## isolated silver adatom on a two-layer pseudomorphic silver film on the (110) surface of tungsten
RPBE results
remark: not checked against measurements; a lower route may have been missed; the added element's arrangement is assumed
activation barrier for atomic exchange between the adatom and the surface layer: 0.523 eV

## bare (0001)-oriented ruthenium surface, I atom (bonded to Hf, and to 2 Ru of the surface; one of 2 alike) of intact adsorbed HfI4, adsorption density 0.99 nm⁻²
r2SCAN+rVV10 results
remark: partly dissociated, with a bond stretched by over 18%
d(I–Hf): 3.08 Å
shortest I–Ru_surf bond distance: 2.74 Å
length of the longest bond from iodine to surface ruthenium: 2.84 Å
vertical position with respect to the top non-H surface atom prior to adsorption: 2.5 Å

## Mg-doped m-HfO2 (P21/c), 3.12 cat% Mg, with 1.56% compensating O vacancies, Hf31MgO63 SQS supercell, one configuration, matched to the polar phase's (001) plane at -1% biaxial strain, own lowest-energy orientation
DFT (PBEsol) results
remark: not checked against measurements
smallest of the three pseudocubic lattice parameters: 4.965 Å
intermediate edge length of the pseudocubic cell: 5.168 Å
largest of the three pseudocubic cell lengths: 5.302 Å

## a-InGaZnO4 (cooling rate 270 K/ps), O atom (bonded to 2 In and 2 Zn; 3.25 Å from the defect) at interstitial H (charge -1; as H on metal; nearest metals Ga at 1.6 Å, Ga at 2.0 Å, In at 2.6 Å, Zn at 3.5 Å and Zn at 3.5 Å)
LAK on r2SCAN geometries results
remark: such values missed their lab check; a learned potential made the glass; usually not the lowest form at this charge; the sign means little, as η is near 1
¹⁷O QCC (C_Q): -3.19 MHz

## AlN (aluminium nitride), missing Al atom adjacent to Be at the Al position, total magnetization (μB): 0 for q = 0, 1 for q = -1
DFT (r2SCAN) results
remark: the spin is unsure; may be a broken-symmetry spin state; this method missed its lab check
acceptor ionization energy (0/-): 0.90 eV
transition level ε(0/-) measured down from the CBM: 4.01 eV

## LuAl3 in Pm-3m, No. 221, missing Al atom
LAK + defect scattering theory results
remark: not checked against measurements
Δρ0/c in the dilute limit: 10.8 μΩ cm per at.%

## dimerized (100) face of Si0.5Ge0.5 (2×1 reconstruction, every dimer atom singly Cl-terminated), reaction Cl* + Si2H6 → H* + SiH2(SiH3)Cl, surface cell area 1.22 nm², p = 10 Pa
transition-state theory on r2SCAN+rVV10 results
remark: this method missed its lab check on sticking probabilities; a lower path may exist; a lower, reacted state exists; one random arrangement of the alloy
log10 of the site-normalised net rate (s⁻¹) at 150 °C, parallel reactions not considered: -14.3
log10 of the site-normalised net rate (s⁻¹) at 250 °C, parallel reactions not considered: -11.5
log10 of the site-normalised net rate (s⁻¹) at 350 °C, parallel reactions not considered: -9.5
log10 of the site-normalised net rate (s⁻¹) at 450 °C, parallel reactions not considered: -8.1

## a free-standing (10-10) film of 6 cation layers cut from wurtzite (P63mc) GaN, bare
one-shot HSE06 on r2SCAN+rVV10 orbitals and geometries results
remark: not checked against measurements; the k-mesh can miss a band edge
two-surface average ionization energy (IE): 6.50 eV
χ (mean of both faces): 3.63 eV
calculated band gap (counting any surface states): 2.86 eV

## AlCl3/Si(100)-(2×1)-Cl (one Cl bonded to each dimer atom), 0.85 intact molecules per nm²
HSE06-D3//r2SCAN+rVV10 results
remark: not checked against measurements; counts from the monomer, though the vapour can be largely dimers
E_slab+ads − E_slab − E_ads,free: -0.57 eV

## the gas-phase dissociation GeBr2I⁻ → GeBrI + Br⁻
ωB97M-V//ωB97X-D3(BJ) results
remark: not checked against measurements
E_diss at 0 K: 2.10 eV

## amorphous HfO2 with 6.7 OH per nm², butyltrihydroxysilane adsorbed, 1.19 nm² cell
r2SCAN+rVV10 results
remark: one patch of a glass that a learned potential made
change in the cell's dipole moment on adsorption (positive if its positive end points outward): 0.17 e Å
zero-point correction to the adsorption energy, ΔE_ZPE: 0.08 eV
entropy change upon adsorption within the harmonic approximation, T = 250 °C, p = 1 bar: -238 J/(mol K)

## clean α-Al2O3(0001), F atom (in F5Mo; bonded to Mo; one of 2 alike) of the adsorbed product of the step MoF6 → MoF5* + F*, adsorption density 0.73 nm⁻²
HSE06 ΔSCF on r2SCAN+rVV10 geometries results
remark: not checked against measurements; the product may have lower forms; less sure, as electrons probably drifted into a level that the hole pulls down
F 1s XPS chemical shift referenced to the F atom bonded to Mo in the free MoF6 molecule: -3.44 eV

## gaseous Cr(CO)5, name: pentacarbonylchromium
binary-encounter-Bethe (BEB) theory on Hartree-Fock orbitals with an ωB97M-V threshold results
remark: not checked against measurements; its ionization threshold is unsure; Hartree-Fock's electronic state may differ from DFT's
total electron ionization cross section at 8 eV: 0.00693 Å²
total electron ionization cross section at 10 eV: 0.282 Å²
total electron ionization cross section at 12 eV: 0.767 Å²
total electron ionization cross section at 15 eV: 1.42 Å²
total electron ionization cross section at 20 eV: 3.32 Å²
total electron ionization cross section at 30 eV: 8.27 Å²

## MoH2Cp2 adsorbed on Mo(110) precovered with 11.4 H per nm², 1.75 nm² cell
r2SCAN+rVV10//rev-vdW-DF2 results
remark: the same calculation in rev-vdW-DF2 missed its lab check on clean surfaces; an adsorbed state may be short-lived
chemisorption or physisorption energy (negative if bound): -3.77 eV

## m-phase ZrO2 (P21/c), Y dopant at 6.25% of cation sites, O vacancies at 1.56% (charge-compensating) and 3.12% (uncompensated) of O sites, 0 GPa, Zr30Y2O61 quasirandom supercell, single configuration
r2SCAN+rVV10 results
remark: not checked against measurements
relative energy (polar Pca2_1 phase = 0): -13.4 meV per formula unit

## CuIrB in Fdd2, No. 43, r²SCAN meta-GGA geometry, axes labelled b, a, c from longest to shortest
r2SCAN + SOC results
Fermi velocity averaged over the Fermi surface: 4.39 ×10⁵ m/s

## β-gallium sesquioxide in C2/m, No. 12, W at the Ga position, 6-fold O-coordinated Ga site, mean distance 2.00 Å, total magnetic moment 2 μB for q = +1 and 3 μB for q = 0
DFT (r2SCAN) results
remark: one charge would lose its carrier to a band; this method missed its lab check
transition level ε(+/0) measured from the VBM: 3.22 eV
donor ionization energy (+/0): -0.20 eV

## amorphous In-Ga-Zn oxide (In:Ga:Zn = 4:1:1), O atom (bonded to 2 In and 1 Ga at 1.86 to 2.12 Å), defect-free, quenched sample 1
DFT (r2SCAN) results
remark: such values missed their lab check; a learned potential made the glass
¹⁷O QCC (C_Q): 4.95 MHz
electric-field-gradient (EFG) asymmetry η: 0.12

## gas-phase electron-impact dissociative ionization PHCl + e⁻ → H⁺ + PCl + 2e⁻
r2SCAN-D4//ωB97X-D3(BJ) results
remark: not checked against measurements
0 K thermochemical threshold energy: 16.59 eV

## TiN(111) with NH adsorbed at full coverage in the would-be N positions of the next layer, bis(ethylcyclopentadienyl)ruthenium adsorbed, surface cell area 0.93 nm², p = 10 Pa
transition-state theory on rev-vdW-DF2//r2SCAN+rVV10 results
remark: not checked against measurements
log10 of the equilibrium fractional coverage by the intact molecule at 250 °C, ignoring reactions: -5.8

## O-site Cl in amorphous Ga-Zn mixed oxide ([Ga]:[Zn] = 2:1), 4-fold O site, pre-defect distances 1.85/2.03 Å to Ga and 2.12/2.15 Å to Zn
HISS results
remark: a learned potential made the glass; not checked against measurements; one site in one model
transition level ε(+/-) measured down from the CBM: -0.02 eV

## reaction Ta(N(CH3)2)5(g) + 3 AlH3(N(CH3)3)(g) → Al3Ta(s) + 3 N(CH3)3(g) + 5 CH3NCH2(g) + 7 H2(g)
ωB97M-V with measured sublimation enthalpies and rev-vdW-DF2's formation energy of the solid results
remark: this method missed its lab check
change in enthalpy on reaction, ΔH, at 298 K: 5.37 eV

## amorphous oxide of In and Zn in the atomic ratio 1:1, O atom (bonded to 2 In and 2 Zn; 3.46 Å from the defect) at interstitial H (charge +1; as a hydroxyl; nearest metals Zn at 2.5 Å, Zn at 2.5 Å, In at 2.8 Å, In at 2.9 Å and In at 3.1 Å)
DFT (r2SCAN) results
remark: not checked against measurements; a learned potential made the glass; without the cell's charged background, about 0.2 eV higher per unit of positive charge; with the core hole its sign may differ
initial-state O 1s core-level binding energy shift relative to the O average in the defect-free film: 0.67 eV
initial-state O 1s core-level binding energy shift relative to the same atom in the defect-free structure: 0.28 eV

## interstitial F in amorphous In-Ga-Zn oxide (In:Ga:Zn = 5:1:6), at a site where it rests at charge -1 as a fluoride ion, with F bonded to Zn at 1.95 Å, Zn at 2.05 Å, Zn at 2.12 Å, Fermi level at the conduction band minimum, against ½F2
DFT (r2SCAN) results
remark: a learned potential made the glass; not checked against measurements; one site in one model
charged-state formation energy (q = -1): -3.27 eV

## amorphous In-Ga-Zn-O (In:Ga:Zn = 1:3:2), Ga atom (bonded to 5 O at 1.81 to 2.04 Å), defect-free quenched configuration #7
HSE06 on r2SCAN geometries results
remark: such values missed their lab check; a learned potential made the glass
⁷¹Ga QCC (C_Q): -15.8 MHz

## borophosphosilicate glass (Si28B6P4O75, B:P:Si = 3:2:14), reaction P-O + NH3 → P-NH2 + H-O of one molecule with one P-O bond, at one 1.58 Å bond picked for a low transition state and for a low product, with the attacked P bonded to 4 O, and the leaving O to 1 P and 1 Si at an angle of 122° to the bond, at the transition state
r2SCAN+rVV10 results
remark: the glass is a bond-switching model
wavenumber of the imaginary mode with the remaining glass immobilised: 184 cm-1
distance between the attacked P and the leaving O: 2.27 Å
P(attacked)–N(molecule) distance: 1.79 Å
distance between the N of the molecule and the transferred H: 1.06 Å
r(leaving O···transferred H): 1.62 Å

## Hf0.5Zr0.5O2 (polar orthorhombic, Pca2_1) co-doped with Al on 6.25% and Y on 6.25% of cation sites, with charge-compensating vacancies on 3.12% of the O sublattice, at zero stress, single quasirandom Hf14Zr14Al2Y2O62 supercell without domain walls, tensor axes: 1 long axis, 3 along P (P = 0 in fluorite)
r2SCAN+rVV10 results
remark: not checked against measurements; uncertain, as one strain is very soft
piezoelectric charge coefficient (d33): -4.6 pm/V
piezoelectric charge coefficient (d31): 1.4 pm/V
piezoelectric charge coefficient (d32): -3.3 pm/V
piezoelectric charge coefficient (d15): -5.6 pm/V
piezoelectric charge coefficient (d24): 25.5 pm/V

## amorphous In-Ga-Zn-O (In:Ga:Zn = 2:1:3), In atom (bonded to 5 O; to 4 O without the defect; 2.67 Å from the defect) at interstitial H (charge +1; as a hydroxyl; nearest metals Zn at 2.5 Å, Zn at 2.5 Å, In at 2.7 Å, Zn at 2.7 Å and In at 3.0 Å)
HSE06 on r2SCAN geometries results
remark: such values missed their lab check, which had only other elements; a learned potential made the glass
¹¹⁵In quadrupole coupling C_Q (eQV_zz/h): -256 MHz

## the reaction Al(CH3CH(CH2)CH3)(acac)* → Al(acac)* + CH3CH(CH2)CH3* on Al-terminated RuAl(100), acac: acetylacetonate
harmonic transition-state theory on rev-vdW-DF2 results
remark: this method missed its lab check on barriers
log10(k1/s⁻¹), forward step, T = 200 °C: 1.6
log10(k1/s⁻¹), forward step, T = 300 °C: 3.5
log10(k1/s⁻¹), forward step, T = 400 °C: 4.9
log10 of the reverse reaction rate per site in s⁻¹ at unit coverages and 300 °C: 8.9

## missing oxygen atom in amorphous In-Zn oxide with an In-to-Zn atomic ratio of 2:1, 168-atom supercell, sample 5, EF at the CBM, referenced to ½O2
DD-PBE0 results
remark: a learned potential made the glass; not checked against measurements; corrected for the glass's own relaxation
min. E_f over sites (charge state +2): 1.85 eV

## isolated neutral Y–Tc atom pair, lowest state found, V(r)/(Z_1Z_2e²/4πε_0r)
scalar-relativistic r2SCAN results
remark: not checked against measurements; r2SCAN's free Tc atom has a configuration that isn't the lowest in CCSD(T)
screening function at an interatomic distance of 1.6 Å: 0.000349
screening function at an interatomic distance of 1.8 Å: -5.58e-05
screening function at an interatomic distance of 2 Å: -0.000204

## a-Si3N4 with an areal density of 4.3 per nm² for NH2 and 4.3 per nm² for NH, (cyclopentadienyl)tris(dimethylamido)hafnium adsorbed on a full inhibitor layer of butyltrihydroxysilane (bound by Si(nBu)(OH)3 + NH2* → SiC4H11O3* + NH3; 3.4 per nm²), less one molecule per cell,, cell footprint 1.16 nm²
transition-state theory on optB88-vdW//r2SCAN+rVV10 results
remark: not checked against measurements; one patch of a glass that a learned potential made; the reference layer relaxed to a lower form; the slab has a lower form; with estimated vibrations
Arrhenius activation energy Ea,des for desorption of the intact molecule, T = 250 °C: 1.44 eV
base-10 logarithm of the rate constant for desorption of the intact molecule in s⁻¹ at 150 °C: 1.9
base-10 logarithm of the rate constant for desorption of the intact molecule in s⁻¹ at 250 °C: 5.2
base-10 logarithm of the rate constant for desorption of the intact molecule in s⁻¹ at 350 °C: 7.5